First-principles data

Formula  Symmetry  Functional  Remark  Result
orthorhombic BiSbO3  Pnnm  r²SCAN shifted to the HSE06 gap+SOC  -  RI at 589 nm (along a) 2.30; refractive index nb at 589 nm 2.30; RI at 589 nm (along c) 2.53
tetragonal Ca3ZnSe4O12  I4_1/a  r2SCAN  -  volume per atom 16 Å^3/atom
Rh3ZnIn3  R-3m  r2SCAN  -  ε″ (interband, 3 eV) 6.6; ε″ (interband, 5 eV) 7.2
monoclinic Be2CuNa2O4  C2/m  r²SCAN shifted to the HSE06 gap  -  zero-frequency electronic refractive index 1.68; optical permittivity ε_opt 2.84; real refractive index (589 nm) 1.72; Δn (long-wavelength limit) 0.146; birefringence (λ = 589 nm) 0.182; constringence 25
CrCoRu  P21/m  r2SCAN  metallic, and in good metals electrons carry most of the heat  bulk/shear modulus ratio 1.64; longitudinal sound velocity 5.66 km s⁻¹; S-wave velocity VS 3.28 km s⁻¹; Debye velocity 3.64 km s⁻¹; TD 468 K; minimum lattice contribution to the thermal conductivity 1.3 W/m-K
monoclinic BiInBa3  C2/m  r²SCAN+rVV10  -  formation enthalpy -0.7 eV per atom
AgTeO3  P21/c  r2SCAN  -  computed hydrostatic deformation potential of the lowest direct gap (dE/d ln V) -0.23 eV; bulk modulus −V(∂P/∂V) 67.5 GPa
tetragonal NaBiMoO8S  I-4  r2SCAN  -  me* 1.80 mₑ